gallium vanadium oxide GaVO3 (Pnma) by HSE06 => sizes of the largest moments within atomic spheres (V) 1.52 μB
cesium potassium niobium fluoride CsKNbF6 (P-31c) by HSE06 => sizes of the largest moments within atomic spheres (Nb) 0.50 μB
Fe2PaWO8 (I-4m2) by HSE06 => sizes of the largest moments within atomic spheres (Fe) 3.79 μB, sizes of the largest moments within atomic spheres (O) 0.14 μB
Ag3Fe(AsO4)2 (C2/m) by HSE06 => sizes of the largest moments within atomic spheres (Fe) 4.10 μB
cesium magnesium molybdenum chloride CsMgMoCl6 (P312) by HSE06 => sizes of the largest moments within atomic spheres (Mo) 2.12 μB
magnesium nickel tungsten oxide Mg2NiWO6 (R3) by HSE06 => sizes of the largest moments within atomic spheres (Ni) 1.71 μB
Tm2Mn2O7 (Fd-3m) by HSE06 (remark: 4f moments left out) => sizes of the largest moments within atomic spheres (Mn) 2.70 μB
BaAgMgCl6 (C2) by HSE06 => sizes of the largest moments within atomic spheres (Ag) 0.43 μB, sizes of the largest moments within atomic spheres (Cl) 0.12 μB
magnesium zinc nickel oxide Mg14ZnNiO16 (Pmmm) by HSE06 => sizes of the largest moments within atomic spheres (Ni) 1.69 μB
NaFe2O3 (P21/m) by HSE06 => sizes of the largest moments within atomic spheres (Fe) 3.95 μB, sizes of the largest moments within atomic spheres (O) 0.21 μB
V2O(PO4)2 (Pnma) by HSE06 => sizes of the largest moments within atomic spheres (V) 0.84 μB
Mn2FeTi3(PO4)6 (R3) by HSE06 => sizes of the largest moments within atomic spheres (Mn) 4.36 μB, sizes of the largest moments within atomic spheres (Fe) 3.47 μB
silver copper oxide AgCuO2 (I4122) by HSE06 => sizes of the largest moments within atomic spheres (Cu) 0.69 μB, sizes of the largest moments within atomic spheres (Ag) 0.43 μB, sizes of the largest moments within atomic spheres (O) 0.25 μB
Fe(CO3)(SO4) (P-1) by HSE06 => sizes of the largest moments within atomic spheres (Fe) 3.99 μB, sizes of the largest moments within atomic spheres (O) 0.37 μB
sodium calcium manganese fluoride Na2CaMnF6 (R3) by HSE06 => sizes of the largest moments within atomic spheres (Mn) 4.27 μB
nickel cobalt oxide NiCo2O6 (C2/m) by HSE06 => sizes of the largest moments within atomic spheres (Co) 1.02 μB